DFT results

Zr32O9N27(10-10) surface [P31m]
functional: r2SCAN meta-GGA
work function φ: 2.8 eV

Mo2Tc2C3(10-11) surface [P63/mmc]
functional: r2SCAN meta-GGA
work function φ: 4.9 eV